DFT results

compound; system; theory; remark; mean energy of reaction for building up this coverage from zero [eV]
initially bare rutile SnO2(110), after replacing 0.8 O per nm² by S; reaction O(surface) + H2S(g) → S(surface) + H2O(g), simulation cell with a 1.29 nm² cross-section parallel to the surface; RPA@PBEsol//r2SCAN+rVV10; "not checked against measurements; sensitive to the slab's thickness"; -0.69